Simulation summary

* Fe11Rh5 in P4/mmm: r2SCAN meta-GGA formation energy -0.18 eV per atom